Calculated properties

According to r²SCAN, a sheet of In3GaSe3S (+2.4% biaxial strain in its plane) has an EA of 4.29 eV.

At the GGA-PBE level, a two-dimensional (2D) nanosheet of antimony telluride (Sb2Te3) (uniaxially strained in-plane by +1%, normal to a shortest lattice vector) shows an EA of 3.90 eV.

At the HSE06@PBE level, a sheet of GeSb2SeTe3 (+4% biaxial strain in its plane) (remark: doubtful) shows an EA of 4.28 eV.

According to GGA-PBE, a two-dimensional (2D) nanosheet of GaInSSe (remark: doubtful) has an EA of 4.61 eV.